Calculated properties

adsorbate-free TiN(100) paired with non-crystalline SiO₂ bearing 4.1 OH per square nanometre, initial uptake of Mo(C6H6)2 with no inhibitor, precursor partial pressure 10 Pa by transition-state theory on r2SCAN+rVV10 (no better than guessing on published processes) (remark: this method missed its lab check on sticking probabilities; first steps on ideal surfaces, not a film's selectivity; one patch of a glass that a learned potential made; the limits are for a further step that takes 1 s or no time; the slab has a lower form; this approach missed its lab check on selectivity; uptake on SiO2 may be too low) → lower limit of the base-10 logarithm of the rate of uptake on TiN(100) relative to that on SiO₂ at 150 °C -2.8, lower limit of the base-10 logarithm of the rate of uptake on TiN(100) relative to that on SiO₂ at 250 °C -2.2, lower limit of the base-10 logarithm of the rate of uptake on TiN(100) relative to that on SiO₂ at 350 °C -1.7, upper bound of the log10 uptake-rate ratio of TiN(100) to SiO₂ at 150 °C 0.1, upper bound of the log10 uptake-rate ratio of TiN(100) to SiO₂ at 250 °C 2.8, upper bound of the log10 uptake-rate ratio of TiN(100) to SiO₂ at 350 °C 4.7